Computed values

When Ag2SiSe2S in Cmc21 is calculated with r²SCAN+rVV10, the equilibrium morphology flatness is 1.63, the fraction of the Wulff shape covered by the predominant {hkl} family is 42 % and the weighted surface energy γ̄ (Wulff shape) is 0.349 J/m^2.

When ScZn$_{2}$SbO$_{6}$ in #146 is calculated with r²SCAN+rVV10, the equilibrium morphology flatness is 1.07.

When VMg$_{2}$N$_{3}$ in #36 is calculated with r2SCAN meta-GGA, the equilibrium morphology flatness is 1.21, the fraction of the Wulff shape covered by the predominant {hkl} family is 35 %, the weighted surface energy γ̄ (Wulff shape) is 1.693 J/m^2 and the formation energy E$_{f}$ of 5 nm NPs is -0.989 eV per atom.

When Ba3CdGa in Cmcm is calculated with r²SCAN+rVV10, the equilibrium morphology flatness is 1.6, the elongation of the Wulff shape is 1.14 and the formation energy E$_{f}$ of 5 nm NPs is -0.149 eV per atom.

We ran r²SCAN+rVV10 on Ga$_{4}$HgAs$_{4}$S in #8 (face: (5 1 0)) and found that its equilibrium morphology flatness is 1.08.

We ran r²SCAN+rVV10 on Cd$_{2}$HgSe$_{2}$S in #36 and found that its equilibrium morphology flatness is 1.023, its fraction of the Wulff shape covered by the predominant {hkl} family is 28 %, its weighted surface energy γ̄ (Wulff shape) is 0.44 J/m^2 and its formation energy E$_{f}$ of 5 nm NPs is -0.462 eV per atom.

We ran r2SCAN meta-GGA on SrZrGe2O7 in C2 (remark: with most of the surface rearranged) and found that its equilibrium morphology flatness is 1.07.

When Cu$_{2}$ZnSnS$_{4}$ (CZTS) in #31 is calculated with r²SCAN+rVV10, the equilibrium morphology flatness is 1.5, the fraction of the Wulff shape covered by the predominant {hkl} family is 42 % and the weighted surface energy γ̄ (Wulff shape) is 0.559 J/m^2.

When GaCdSbS in #160 is calculated with r²SCAN+rVV10, the equilibrium morphology flatness is 1 and the weighted surface energy γ̄ (Wulff shape) is 0.58 J/m^2.

We ran r²SCAN+rVV10 on LiGaS$_{2}$ (lithium thiogallate) in #33 and found that its equilibrium morphology flatness is 1.14, its fraction of the Wulff shape covered by the predominant {hkl} family is 25 % and its weighted surface energy γ̄ (Wulff shape) is 0.71 J/m^2.

We ran r2SCAN meta-GGA on ScCrO3 in R3c and found that its equilibrium morphology flatness is 1.

When Ga$_{5}$CuTe$_{8}$ in #5 is calculated with r²SCAN+rVV10, the equilibrium morphology flatness is 1.055 and the weighted surface energy γ̄ (Wulff shape) is 0.51 J/m^2.